Simulation summary

## Na20 P3 Sr6 [#147]
r2SCAN meta-GGA results
volume: 40.1 Å³/atom

## C1 Ru3 Zr1 [#221]
phonons alone in r2SCAN, at 300 K results
mean free path of electrons at 300 K in r2SCAN: 19.7 nm

## LiCd2SbTe [R3m]
r2SCAN meta-GGA results
formation energy: -0.46 eV/atom

## Cl1 Sc1 Te1 [#59]
HSE06 hybrid DFT results
computed least direct gap: 1.30 eV

## Al1 Ga1 Pd1 [#62]
DFT (PBEsol) results
magnetic moment: 0.00 μB/atom

## zirconyl carbonate (ZrO(CO3)) [#38]
r2SCAN+rVV10 results
remark: without LO-TO splitting
highest zone-center phonon: 1537 cm-1

## Ga1 N2 Si2 [#164]
r2SCAN+rVV10 results
least plasma energy over polarisations: 0.40 eV
share of sunlight that a flat surface absorbs: 35 %
plasmonic quality −ε1/ε2 at 633 nm: 2.87
reflectance at 633 nm: 69 %
transmittance of daylight through a film 10 nm thick: 80 %
contrast of the reflectance between polarisations at 633 nm: 66 points

## ordered BaAlGe0.5Si0.5 [#44]
DFT (PBEsol) results
resistivity at 300 K of a square wire 8 nm wide: 87.3 μΩ cm

## MgPd5As [P4/mmm]
PBEsol, Reuss's bound at 300 K results
Reuss bulk modulus at 300 K by PBEsol: 150.5 GPa

## Hf3 Hg1 N1 [#63]
r2SCAN+rVV10 results
density: 14.48 g/cm³
energy above competing phases: -42 meV/atom
cohesive energy: 6.10 eV/atom
states at Fermi level: 0.50 per eV per atom

## I2 O3 Tl2 [#2]
r2SCAN+rVV10 results
volume: 23.5 Å³/atom

## Be2 I7 Li3 [#12]
r2SCAN meta-GGA results
computed band gap: 4.41 eV

## Bi1 Lu5 Pd2 [#140]
r2SCAN+rVV10 results
magnetic moment: 0.00 μB/atom

## ThPb [Fm-3m]
DFT (PBEsol) results
logarithmic mean energy of the phonons that couple: 9.3 meV
product of λ and the phonons' mean square energy: 12 meV²

## tantalum borate (TaBO4) [#141]
r2SCAN+rVV10 results
magnetic moment: 0.00 μB/atom

## ferroelectric orthorhombic zirconium dioxide, temperature: 300
DFT (PBEsol) results
lattice thermal conductivity in its best direction at 300 K by the Boltzmann equation in PBEsol: 10.41 W/(m K)
lattice thermal conductivity in PBEsol at 300 K in the worst direction: 8.00 W/(m K)
ratio of the best direction's lattice thermal conductivity to the worst's at 300 K by the Boltzmann equation in PBEsol: 1.30
mean lattice thermal conductivity with one isotope of each element at 300 K by the Boltzmann equation in PBEsol: 9.29 W/(m K)
mean width of the phonons, as a share of their frequency, at 300 K by the Boltzmann equation in PBEsol: 1.8 %
free path beyond which half of the heat is carried at 300 K by the Boltzmann equation in PBEsol: 36.2 nm